Simulation summary

amorphous InGaZnO4, O atom (bonded to 2 In and 1 Zn at 1.99 to 2.08 Å), defect-free, quenched sample 5; HSE06 on r2SCAN geometries (remark: such values missed their lab check; a learned potential made the glass); ¹⁷O quadrupole coupling constant (C_Q): 3.45 MHz